Calculated properties

crystal & space group & method & result \\
\hline
Ir$_2$Mg$_8$Ni & C2/m & DFT-r2SCAN & Fermi-level density of states g(E$_F$) in the presence of SOC 0.46 per eV per atom; atomization energy per atom with SOC 3.03 eV/atom \\
SrFeSn3 & I4mm & DFT-r2SCAN & imaginary part of the interband dielectric function at 3 eV 14; imaginary part of the interband dielectric function at 5 eV 7.0 \\